Simulation summary

| formula | system | functional | remark | solute binding energy relative to a substitutional site in bulk Ir, negative if bound [eV] |
|---|---|---|---|---|
| S at the Σ3 (112)[1-10] symmetric tilt grain boundary in fcc Ir | substituting on the most compressed Ir site, one solute atom per 0.72 nm² | r²SCAN | this method missed its lab check | -0.34 |